formula  case  functional  remark  number of free electrons donated by each dopant atom
cubic ZnS (F-43m) with Al/(Al+Zn) = 1.56% (4.0×10²⁰ cm⁻³)  non-SOC calculation, ordered array of neutral impurities, host at its undoped r2SCAN lattice constants  LAK on r²SCAN geometries  not checked against measurements  1
Y-substituted InGaZnO4 (R3m, 11.1% of the Zn sublattice, 1.4×10²¹ cm⁻³)  ordered uncharged dopants in a crystal with separate gallium and zinc layers, r2SCAN-optimized lattice of the undoped material, spin-orbit effects ignored  DFT-r2SCAN  not checked against measurements  1
Zn2SnO4 (P4122) with Si on 6.25% of the Zn sites (1.5×10²¹ cm⁻³)  periodic array of neutral dopants, site beside 4 O, at the undoped r2SCAN lattice, site symmetry 2, no spin-orbit coupling  TASK on r²SCAN geometries  not checked against measurements; another form is close in energy, and other methods may prefer it  2